First-principles data

Compound & Space group & Case & Functional & Remark & Result & lab value \\
\hline
Sr2CaI6 & C2/m & - & r2SCAN+D3(BJ) & doubtful & effective mass of electrons 0.62 m0 & - \\
auricupride (AuCu$_{3}$) & - & Ti$_{Au}$, 1 in 8 & DFT-PBEsol & - & mean density of states in a window of roughly ±0.4 eV centred on E$_{F}$ 0.374 states/eV per atom & - \\
NbCuAl & I4mm & (100) surface, 8.6 Å film & DFT-PBEsol & - & mean density of states in a window of roughly ±0.2 eV centred on E$_{F}$ 0.367 states/eV per atom & - \\
Bi$_{2}$RuZr$_{6}$ & P31m & Hf$_{Zr}$ (14-fold site), 1 in 18 & OFR2 & - & mean density of states in a window of roughly ±0.4 eV centred on E$_{F}$ 0.908 states/eV per atom & - \\
Heusler Co$_{2}$FeGe & - & Mo$_{Co}$, 1 in 16 & DFT-PBEsol & - & energy of substitution 0.78 eV & - \\
Bi$_{3}$KMg$_{4}$ & R$\bar{3}$m & - & PET-OMat-S (machine-learned potential) & - & ΔE$_{f}$ -0.29 eV per atom & - \\
Al$_{2}$O$_{5}$Si & Pnnm & - & MACE-MPA-0 (machine-learned potential) & - & ΔE$_{f}$ -3.11 eV per atom & formation enthalpy = -2590.3 kJ/mol (andalusite, 298 K) \\
WTi2SiC4 & P3m1 & Ta substituting for W, 1 in 4 & optB86b-vdW & - & mean density of states in a window of roughly ±0.4 eV centred on E$_{F}$ 0.281 states/eV per atom & - \\
rock-salt hafnium(IV) carbide & - & F$_{C}$, 1 in 16 & DFT-r2SCAN & doubtful & energy of substitution -3.00 eV & - \\
BaO$_{6}$Sc$_{2}$Sr$_{2}$ & I4/mmm & (101) surface plane, 12.0 Å film & DFT-HSE06 & - & calculated smallest direct gap 3.982 eV & - \\
MnPtCu2 & I4/mmm & (100) surface, 5.5 Å film & DFT-r2SCAN & - & mean density of states in a window of roughly ±0.2 eV centred on E$_{F}$ 0.449 states/eV per atom; near-E$_{F}$ spin polarization -21.61 %; largest single-site spin moment (m$_{max}$) 4.378 Bohr magnetons & - \\
C$_{4}$Mo$_{2}$NbTi & P$\bar{1}$ & neutral Nb$_{Mo}$, 32-atom cell, from the pure elements & DFT-PBEsol & - & energy of formation -1.12 eV & - \\
Au2Ag3Zn6 & C2/m & (100) surface, 12.5 Å film & DFT-r2SCAN & - & mean NN distance 2.611 Å; separation of the film's two opposite outermost atomic planes 10.44 Å; minimum interatomic distance 2.556 Å & - \\
Al$_{4}$Co$_{3}$ & R3m & (11$\bar{2}$0) surface plane, 5.4 Å film & MEAM (force field) & - & E$_{surf}$ 1.55 J m⁻² & - \\
Ni$_{2}$Ti$_{2}$Zn$_{3}$ & R$\bar{3}$m & (0001) surface plane, 12.4 Å film & r2SCAN+rVV10 & - & E$_{surf}$ 1.57 J m⁻² & - \\
BaMg$_{2}$S$_{3}$ & Immm & neutral V$_{Mg}$, 30-atom cell, from the pure elements & MACE-MPA-0 (machine-learned potential) & - & energy of formation 4.17 eV & - \\